DFT results

r2SCAN meta-GGA gives MoPd7 (I4/mmm) an energy of formation of -0.06 eV/atom.
r2SCAN+rVV10 gives Rb2CuPuBr6 (#12) an energy of formation of -1.64 eV/atom.